With transition-state theory on optB88-vdW//r²SCAN+rVV10, we obtain for MoCl5 adsorbed on hydroxylated hexagonal La2O3(0001) (10.0 OH/nm²) (1.20 nm² supercell, gas pressure 10 Pa) (remark: not checked against measurements; includes a rearrangement of the surface; the slab has a lower form; the surface has many forms, and lower ones may exist) a log10 of the fractional coverage of physisorbed or chemisorbed intact molecules in equilibrium with the gas at 250 °C, not counting reactions of 0.0.